tetragonal HfGeO₄ (hafnium germanate) (P4̄2₁m), (100) surface plane, thickness t = 6.9 Å
functional: r²SCAN
theoretical band gap E_g: 3.86 eV

MnFe3Ni (I4mm)
functional: SOGGA
theoretical band gap E_g: 0.00 eV